Calculated properties

At the r2SCAN on HSE06 geometries level, the Ti(Hf)–N(O) center in hafnium orthosilicate in No. 141 (charge 0, spin 1/2, about Cs symmetry, nucleus: O with 1 Si at 1.62 Å, 1 Hf at 2.09 Å and 1 Ti at 2.26 Å, 2.75 Å from the atom with the most spin, mean of 2 alike) (remark: in a test radical the isotropic part was over 25% off the all-electron value) shows a Fermi contact hyperfine coupling a_iso of ¹⁷O of -4.51 MHz and an anisotropic ¹⁷O hyperfine coupling constant b (A∥ = a + 2b) of -2.73 MHz.
At the HSE06 level, interstitial H in amorphous In2O3 (in cells of 150 atoms) (150-atom sample no. 6, Fermi level at the conduction band minimum, against ½H2) (remark: a learned potential made the glass; not checked against measurements) shows an E_form (q = +1, most stable site) of -1.82 eV and a formation energy at the most stable site in charge state -1 (hydride only at charge -1) of 0.94 eV.
At the PBE0-D3(BJ) on r2SCAN+rVV10 geometries level, one CO molecule in a-GeSe2 (at one cell's bottleneck, centred 2.44 Å from the nearest atom of the undisturbed glass, closest contact C to Se 2.56 Å) (remark: not checked against measurements; a learned potential made the glass; a lower path may be missing; counted from a lower form of the glass) shows a diffusion barrier (highest point on the lowest-barrier path through the glass, relative to the lowest-energy site) of 1.11 eV.
At the PBEsol on HSE06 geometries level, the Zn(Ga)–Cd(Ga) center in cubic gallium(III) phosphide (charge -1, spin 1/2, about Cs symmetry, nucleus: P with 4 Ga at 2.35 to 2.37 Å, 3.73 Å from the atom with the most spin, mean of 2 alike) shows a Voronoi spin population of the atom of 0.024 electrons.
According to DD-r2SCAN, the Ni(i)–Sn(Si) center in diamond cubic silicon (net spin 1 μB at charge +1 and 0 μB at charge 0) (remark: the pair isn't bound at some charges) has a charge-state transition level (+1/0) referenced to the VBM of 0.10 eV and a charge-state transition level (+1/0) under the CBM of 1.05 eV.
According to LAK on r2SCAN geometries, an O atom (bonded to 1 Ga and 3 Zn; 3.14 Å from the defect) at an O vacancy with one H 2.2 Å away (charge -1; as H on metal; the missing O was bonded to 1 Ga and 3 Zn; the metals nearest to the vacant site are Zn at 1.5 Å, Zn at 1.9 Å, Zn at 2.1 Å, Ga at 2.3 Å and Ga at 3.4 Å) in amorphous GaZnO_x (Ga/Zn = 1/1) (remark: such values missed their lab check; a learned potential made the glass; the structure isn't a minimum in HSE06; metals trap two of the electrons; the sign means little, as η is near 1) has an electric quadrupole coupling constant C_Q of the O-17 nucleus of 2.55 MHz.
At the harmonic transition-state theory on RPBE//rev-vdW-DF2 level, the reaction Mo(CH2CHCH2)Cp(CO)2* → Mo(CH2CCH2)Cp(CO)2* + H* on Mo(321) precovered with 6.6 CO per nm² (1.67 nm² cell) (remark: an adsorbate's ring lies on the surface, and has nearly left its metal; the barrier may be far too high, as the path may not begin at the reactant's lowest pose; may be too fast, as any rise to the separated fragments isn't counted) shows a log10 of the forward rate constant in s⁻¹ at 200 °C of 4.0, a log10 of the forward rate constant in s⁻¹ at 300 °C of 5.6 and a log10 of the forward rate constant in s⁻¹ at 400 °C of 6.7.
At the r2SCAN+rVV10 level, a short-circuited Al(111)/wurtzite AlN(0001)/Al(111) capacitor (12 cation planes thick, fcc Al strained to fit the film, abrupt single-domain model, planes counted from the interface that the polarization points away from) (remark: not checked against measurements; an electrode reconstructed) shows an out-of-plane polar cation–anion displacement in cation layer 1 of 0.58 angstrom, an out-of-plane polar cation–anion displacement in cation layer 2 of 0.59 angstrom, an out-of-plane polar cation–anion displacement in cation layer 3 of 0.59 angstrom, an out-of-plane polar cation–anion displacement in cation layer 4 of 0.59 angstrom, an out-of-plane polar cation–anion displacement in cation layer 5 of 0.59 angstrom and an out-of-plane polar cation–anion displacement in cation layer 6 of 0.59 angstrom.